Calculated properties

calcium hexafluorotitanate (CaTiF6) in Fm-3m, +2% biaxial strain in the (001) plane | DFT-r2SCAN | E_strain 5.924 meV atom⁻¹ | average in-plane stress (tensile positive) 3.079 GPa
Pb4SnSe3Te2 in I4mm, -1% biaxial strain in the (001) plane | DFT-r2SCAN | E_strain 2.555 meV atom⁻¹ | average in-plane stress (tensile positive) -1.300 GPa